DFT results

[HSEsol] rhombohedral ordered Mg6Zn6InTe6.5Se6.5 (space group R3, rhombohedral): mass density = 4.62 g/cm3
[HSE06] tetragonal Cs4Ge9 (space group I4mm, tetragonal): calculated smallest valence-to-conduction band separation at the same k-point = 2.38 eV, calculated E_g^SOC = 2.01 eV, mass density = 4.03 g/cm3, energy relative to competing phases = -25 meV per atom
[r²SCAN+rVV10] tetragonal AgZnBeAlTe4 (space group I-4, tetragonal): incompressibility = 54 GPa
[r2SCAN] rhombohedral Zr2Co3Sn2 (space group R3m, rhombohedral): mass density = 8.37 g/cm3, energy relative to competing phases = 16 meV per atom, cohesive energy = 4.99 eV/atom, electronic density of states at the Fermi level N(E_F) = 0.62 per eV per atom
[r²SCAN+rVV10] tetragonal Hg2Zn5Al2Se6S4 (space group P-4m2, tetragonal): incompressibility = 48 GPa
[DD-r²SCANH with spin-orbit coupling] orthorhombic ZrSF2 (space group Pmma, orthorhombic): energy by which the lowest direct gap exceeds the band gap with the DD-r2SCANH functional = 0.00 eV
[r2SCAN] Li2Sc2Zr5N8 (space group P-3m1): magnetization M = 0.00 μB/atom
[r2SCAN] tetragonal LiGdGeSiN4(100) surface (space group I-4, tetragonal): surface energy = 2.04 J m-2
[r²SCAN+rVV10] monoclinic CdAl2Br8 (cadmium tetrabromoaluminate) (space group Pc, monoclinic): ΔH_f = -1.20 eV/atom
[rev-vdW-DF2] TlO(NO3) (space group Aem2): calculated energy gap = 0.00 eV
[r2SCAN] hexagonal LuScSeS (space group P6_3mc, hexagonal), spin-restricted: V/N = 19.9 Å^3/atom
[r2SCAN] orthorhombic NaSr4SiS4 (space group Ccce, orthorhombic): magnetization M = 0.00 μB/atom